Calculated properties

Task: estimate the DFT (LDA) result for (Zn, Ti)-codoped w-GaN with Zn on 8.33% and Ti on 8.33% of cation sites ((0001)-oriented film at +2% biaxial strain, single Ga$_{40}$Zn$_4$Ti$_4$N$_{48}$ special quasirandom structure, monodomain) (remark: not checked against measurements).
Answer: e33 piezoelectric coefficient 1.29 C m⁻², e31 piezoelectric coefficient -0.26 C m⁻², e15 piezoelectric coefficient -0.17 C m⁻² and piezoelectric stress constant e$_{31}$,f of a clamped thin film -0.66 C m⁻²

Q: What does r2SCAN+rVV10 give for GaN (wurtzite), Sc content 33.3% of cation sites ((0001)-oriented film at -1% biaxial strain, single Ga$_{32}$Sc$_{16}$N$_{48}$ special quasirandom structure, monodomain) (remark: not checked against measurements)?
A: The e33 piezoelectric coefficient is 1.41 C m⁻², the e31 piezoelectric coefficient is -0.60 C m⁻², the e15 piezoelectric coefficient is -0.32 C m⁻² and the piezoelectric stress constant e$_{31}$,f of a clamped thin film is -1.30 C m⁻².

Task: estimate the r2SCAN+rVV10 result for Sc- and Ta-codoped o-HfO$_2$ (Pca2₁), Sc at 12.5% and Ta at 12.5% of the cation sublattice (zero external stress, one Hf$_{24}$Sc$_4$Ta$_4$O$_{64}$ SQS supercell, one domain, index 1 for the long axis and 3 for the polar axis, pointing along P relative to fluorite) (remark: not checked against measurements).
Answer: e33 piezoelectric coefficient -1.39 C m⁻², e31 piezoelectric coefficient -1.86 C m⁻², e32 piezoelectric coefficient -1.54 C m⁻², e15 piezoelectric coefficient -0.31 C m⁻² and e24 piezoelectric coefficient 0.64 C m⁻²

Task: estimate the r2SCAN+rVV10 result for polar o-ZrO$_2$ with 6.25% of the cations replaced by La and 1.56% of the O sites left vacant as compensation (one Zr$_{30}$La$_2$O$_{63}$ quasi-random supercell as a single-domain (111) film, equibiaxial strain of +1%, Voigt axes set with 1 on the long axis and 3 on the polarization vector counted from the fluorite structure) (remark: not checked against measurements).
Answer: e33 piezoelectric coefficient -1.55 C m⁻², e31 piezoelectric coefficient -2.06 C m⁻², e32 piezoelectric coefficient -2.06 C m⁻², e15 piezoelectric coefficient -0.33 C m⁻² and e24 piezoelectric coefficient 0.69 C m⁻²